First-principles data

formula; symmetry; system; expt.; theory; remark; formation energy from the elements [eV/atom]
CaAgTe2; P4/mmm; -; -; MACE-MPA-0 (machine-learned potential); -; -0.76
monoclinic Cs₃SnSb₃; Cm; -; -; PBEsol; -; -0.40
tetragonal Hf₃NiRh₂; P4/mmm; -; -; RPA@PBEsol; doubtful: it includes the strain energy of another functional's geometry; -0.70
TaMo2O8; P-3m1; -; -; rev-vdW-DF2; -; -2.33
monoclinic BaFeCoP₂; C2; -; -; PBEsol; -; -0.95
tetragonal Ti₃W₂Rh; I4/mmm; I4/mmm configuration, 56% heteroatomic pairs; -; PBEsol; -; -0.29
Hg3Cd5S7Se; P3m1; -; -; HSE06; -; -0.54
orthorhombic TlAuSe; Cmcm; -; -; RPA@r2SCAN; -; -0.25
orthorhombic Gd₂ZnBi₂; Ibam; -; -; PBE+U; -; -0.49
MgHgZn4Te6; P3m1; -; -; PBEsol; -; -0.41
orthorhombic RuRhNiAg; Cmm2; -; -; RPA@r2SCAN; doubtful: it includes the strain energy of another functional's geometry; 0.35
Ba2Ag4InSi3; P-4m2; -; -; HSE06; -; -0.17
rhombohedral zinc metasilicate (ZnSiO₃); R3c; -; ZnSiO3 (phase not stated): formation enthalpy -1260 kJ/mol (298 K); PBEsol; -; -2.18
hexagonal W₃GaC₂; P6₃/mmc; -; -; LDA; doubtful: it includes the strain energy of another functional's geometry; 0.08
hexagonal W₂MoSe₄Te₂; P6̄m2; -; -; vdW-DF-cx; doubtful: it includes the strain energy of another functional's geometry; -0.36
orthorhombic Sr₂Cu₂CdGe₃; Amm2; -; -; HSE06; doubtful: it includes the strain energy of another functional's geometry; -0.31
triclinic NaAgI₆; P1̄; -; -; HSE06; -; -0.46
monoclinic C₆H₉GaF₃NO; P2₁/c; -; -; SevenNet-l3i5+D3(BJ) (machine-learned potential); -; -0.71
Cs4Au2PBi; Amm2; -; -; HSE06; -; -0.48
monoclinic Sr₃Al₂In₄; C2/m; -; -; optB86b-vdW; doubtful: it includes the strain energy of another functional's geometry; -0.40
orthorhombic ScSiSe₃; Cmc2₁; -; -; MS-B86bl; doubtful: it includes the strain energy of another functional's geometry; -0.85
trigonal ZnCd₃STe₃; P3m1; -; -; N12; -; -0.34
monoclinic ZrSnPt₂S₈; C2/m; -; -; PBEsol; -; -0.65
hexagonal Y₂Ru₆Al₃B; P6̄m2; -; -; MACE-MPA-0 (machine-learned potential); -; -0.34